Simulation summary

| formula | space group | system | functional | remark | result |
|---|---|---|---|---|---|
| reaction [Au(CH₃N₅)(OH)(H₂O)₂]²⁺ + CH₂N₅⁻ ⇌ [Au(CH₃N₅)₂(OH)₂]⁺ + H₂O in aqueous solution | - | ligand, in any protonation state: 5-aminotetrazolate | ωB97M-V/SMD//B3LYP-D4 with 12 explicit outer waters | this method missed its lab check; the method's mean absolute error on like measurements is 2.5 log units | log10 of the binding constant at 25 °C 12.3; standard Gibbs energy of reaction at 25 °C -70.4 kJ/mol |
| gaseous CrCp(CO)2(NO) | - | name: dicarbonyl(cyclopentadienyl)(nitrosyl)chromium | PBE0-D3(BJ)//ωB97X-D3(BJ) | not checked against measurements; the double hybrid and the other functionals disagree | vertical ionization energy 7.57 eV; adiabatic ionization energy 7.30 eV; adiabatic electron affinity 0.79 eV |
| InP | F-43m | As on In's site at the In core of the 90° Shockley partial, Burgers vector 1/6⟨112⟩, line along ⟨110⟩, glide plane (111), core structure: glide set, with the double-period reconstruction, one defect per 16.7 Å of line | HSE06 on r2SCAN geometries | not checked against measurements; includes the potential of a charged line, which depends on the cell | transition level above the bulk valence band (+2/+1, at the core) 1.19 eV; transition level above the bulk valence band (+1/0, at the core) 1.23 eV |
| a-InGaZnO₄ (6.9 OH/nm²) | - | band of the bend of OH bonded to Ga (the higher in wavenumber of 2 such; one mode per cell) at the reacting site before the step O-H* + O-ZnEt* → (O)2Zn* + C2H6 (earlier: ZnEt2 binds at O-H and loses Et as C2H6), supercell cross-section 1.2 nm² | rev-vdW-DF2 | not checked against measurements; one small patch, and a learned potential made the glass | infrared intensity (per cell, field normal to the surface) 8.8 km/mol |
| bilayer of GaSe-type GaInSe2 (Se-Ga-In-Se from the bottom) in AbbA AccA stacking | - | stacking written from the bottom layer up, anion sites capitalized | rev-vdW-DF2 | not checked against measurements | electrostatic potential step (vacuum above minus below) -329.5 mV |
| diamond (C) | - | (O_C–Mg_C) defect complex, charge -2, Cs symmetry, atom: the defect's O, with 2 C and 1 Mg as neighbours | HSE06 at r2SCAN's lattice | - | single-atom (Einstein) wavenumber (stiffest axis, with all other atoms held) 1007 cm-1 |
| Ti₅Si₃ | P6₃/mcm | vacancy-mediated migration of hafnium, substitutional on the Ti site, paired with V_Ti | r²SCAN | not checked against measurements; a structure wasn't relaxed in its final electronic state | solute-vacancy binding energy (positive if they attract) 0.02 eV |
| α-cristobalite SiO₂(101) with 4.9 Q3 silanols (single Si-OH) per nm² | - | reaction O-Sb(OEt)2* + H2O → O-Sb(OH)(OEt)* + EtOH (co-reactant's ligand exchange; following O-H* + Sb(OEt)3 → O-Sb(OEt)2* + EtOH; the grafted Sb is bonded to one O of the surface), periodic surface cell, 1.63 nm² | r2SCAN+rVV10 | - | length of the new Sb-O bond in the product 1.96 Å |
| MgO | Fm-3m | Rh on Mg's site, net spin 0 μB at charge +1 and 1 μB at charge 0 | r²SCAN | such values missed their lab check | emission width at 0 K (electron capture at charge +1) 0.75 eV; emission width at 0 K (hole capture at charge 0) 0.72 eV |
| 4H-SiC | P63mc | Pd on Si's site, 4H polytype, charge 0, spin 1, on the hexagonal site of Si, about Cs symmetry, nucleus: C with 4 Si at 1.87 to 1.89 Å, 4.79 Å from the atom with the most spin | DD-PBE0 on HSE06 geometries | the ground state is unsure | isotropic ¹³C hyperfine coupling a 5.97 MHz; axial ¹³C hyperfine coupling b (A∥ = a + 2b) 1.26 MHz; net spin on the atom (in its Voronoi cell) 0.023 electrons |
| Ga₂SeTe (GaSe structure) bilayer, AbbA BccB, layers ordered Te-Ga-Ga-Se then Se-Ga-Ga-Te going up | - | stacking written from the bottom layer up, anion sites capitalized | LDA | not checked against measurements | valence band maximum relative to the vacuum above -5.118 eV; conduction band minimum relative to the vacuum above -4.078 eV |
| SiO₂ on 4H-SiC(0001) and (000-1) | - | Si atom (bonded to 4 O at 1.56 to 1.81 Å; 3.0 Å from the defect's centre; 4.8 Å into the amorphous SiO2 from the interface at the C face (000-1) of 4H-SiC) at an O vacancy (charge +2; 2.5 Å into the amorphous SiO2 from the interface at the C face (000-1) of 4H-SiC) in a stack | HSE06 ΔSCF | atoms' shifts narrowly missed their lab check; one small model of the interface; atoms move off their sites; the frozen core made Si's shifts 12% too large in test molecules; includes this model's interface dipole; not converged with the cell's size | core-level Si 2p binding-energy shift (relative to the mean line inside the 4H-SiC without the defect) 4.67 eV |
| β-Si3N4 | P63/m | Ir on Si's site, charge +1, no free-carrier scattering, 1e20 defects/cm³, averaged over directions | PBEsol (partly with r2SCAN force constants) + T-matrix and Boltzmann transport | the same calculation in r2SCAN missed its lab check on dopants that give free carriers; the defect's scattering is probably a little low; this method makes the pure crystal's conductivity far too high | lattice thermal conductivity at 200 K 54.0 W/(m K); lattice thermal conductivity at 400 K 38.8 W/(m K); lattice thermal conductivity at 600 K 30.1 W/(m K) |
| fivefold site on the (01-12) surface of GaF₃ | - | reaction GaH* + F* + H2(g) → GaH2* + HF(g) at a top Ga atom (originally bonded to 5 F), 2.01 nm^2 surface supercell | rev-vdW-DF2//r2SCAN+rVV10 | not checked against measurements; a state may be metastable | reaction energy of the ligand's uptake 1.19 eV |
| Si | Fd-3m | As substituting for Si at the 90° Shockley partial, Burgers vector 1/6⟨112⟩, line along ⟨110⟩, glide plane (111), core structure: glide set, with the single-period reconstruction, one defect per 15.4 Å of line | r²SCAN | - | distance from As to its nearest atom (in the bulk, charge +1) 2.42 Å; Löwdin charge of As (in the bulk, charge +1) 0.04 e |
| NbN | P-6m2 | Niᵢ | PBEsol on r2SCAN geometries | not checked against measurements | solution energy (against bulk Ni) 5.76 eV |
| Si on the Ta site at the (10-12) twin boundary in WC-type TaN | - | area per solute atom of 0.69 nm² | GGA-PBEsol | not checked against measurements | Rice-Wang change in the work of separation per solute atom (negative if embrittling) (solute at its most stable site on either fracture surface) -2.48 eV |
| amorphous In-Ga-Zn oxide (In:Ga:Zn = 3:2:1) | - | O atom (bonded to 2 In, 1 Ga and 1 Zn at 1.84 to 2.20 Å), defect-free, quenched sample 5 | r²SCAN | such values missed their lab check; a learned potential made the glass | quadrupole coupling C_Q of ¹⁷O 2.31 MHz; field-gradient asymmetry η 0.83 |
| AlGa₇As₈ | F-43m | Mnᵢ, alloy with ordered site occupancies | HSE | a lower state may be missing; this method missed its lab check on levels | zero phonon line (hole capture at charge +1) 1.12 eV; relaxation energy (hole capture at charge +1) 0.55 eV; emission peak if radiative (hole capture at charge +1) 0.57 eV; emission width at 300 K (hole capture at charge +1) 0.41 eV |
| the reaction TaI5* → TaI4* + I* on Si-terminated TaSi2(10-12) precovered with 7.9 Cl per nm² | - | 1.53 nm² cell | harmonic transition-state theory on rev-vdW-DF2 | this method missed its lab check on clean surfaces' barriers; the surface itself rearranges; the layer rearranges into a lower form than its reference; an adsorbed state may be short-lived; counts from the reactant's rearranged layer; the top may be too high, as its layer is in a higher form than the reactant's; may include a further rebuilding of the surface; only an estimate, as no saddle converged; may be too fast, as any rise to the separated fragments isn't counted | log10 of the forward rate constant in s⁻¹ (200 °C) 3.7; log10 of the forward rate constant in s⁻¹ (300 °C) 5.3; log10 of the forward rate constant in s⁻¹ (400 °C) 6.3 |
| Hf–O bond cleavage of the Hf(OH)₃–OY(OH)₂(H₂O) cluster (a doped/mixed HfO₂ model) by HF plus H₃O⁺ in water | - | extra explicit H2O: 3, etchant: 1 mol/L, preassociated, pathway: metal binds incoming ligand first | ωB97M-V/C-PCM//B3LYP-D4 | this method missed its lab check; the change with temperature is unreliable; the metal has fewer neighbors than in many solids, so may react far more easily than its film; the metal may hold too few waters; ωB97M-V's barriers on metals are below measured ones; forms with a further bridge, which can be much lower, were left out | log10 of the Eyring rate per bond in s⁻¹ (80 °C, 1 mol/L of preassociated etchant) 4.6 |
| adsorbed manganese cluster of 5 atoms on clean GaN(10-10) | - | most stable structure located, not reacted with the substrate | GGA-PBEsol | the same calculation in r2SCAN+rVV10 missed its lab check; the intact adatom is only metastable | binding energy per atom against isolated adatoms (positive if bound) 0.65 eV; energy to detach one atom as an isolated adatom 1.03 eV |
| AlH(N(CH3)3) adsorbed on Al/Cu-terminated η2-CuAl(001) (axes b < c < a) | - | - | rev-vdW-DF2 | this method missed its lab check | formation energy (against Al(s), CH4(g), NH3(g) and H2(g)) 1.30 eV |
| amorphous InZnO_x (In/Zn = 1/2) | - | In atom (bonded to 4 O; to 5 O without the defect; 3.12 Å from the defect) at interstitial H (charge -1; as a hydroxyl; nearest metals Zn at 2.3 Å, In at 2.4 Å, Zn at 2.5 Å, Zn at 2.6 Å and In at 3.1 Å) | HSE06 on r2SCAN geometries | such values missed their lab check, which had only other elements; a learned potential made the glass; it may ionize in a larger cell; metals trap two of the electrons, and in HSE06 such forms are almost never as stable as charge +1; includes a lasting rearrangement of the glass | quadrupole coupling C_Q of ¹¹⁵In 208 MHz |